DFT results

Compound  Symmetry  System  Method  Theoretical band gap [eV]
zinc blende BePo(1 1 0)  -  6.2 Å film  HISS+SOC  1.29
Cu3AgCd2Ge2Se4Te4  P1  -  DFT (LDA)  0.00